Simulation summary

lithium metaplumbate (C2/c) by r2SCAN shifted to the HSE06 gap → long-wavelength limit of the optical refractive index n_∞ 2.05, electronic dielectric constant 4.20, n(589 nm) 2.13, optical anisotropy Δn in the long-wavelength limit 0.031, optical anisotropy Δn (589 nm) 0.026, Abbe value 17